We ran HSE on substitutional C on the B site adjacent to substitutional Mg on the B site in boron nitride (BN) [No. 216] (charge -1, spin 1/2, about C1 symmetry) (remark: this charge is never the stable one) and found that its total net spin on boron atoms is 0.17 electrons, its total net spin on carbon atoms is 0.56 electrons, its total net spin on magnesium atoms is 0.01 electrons and its total net spin on nitrogen atoms is 0.26 electrons.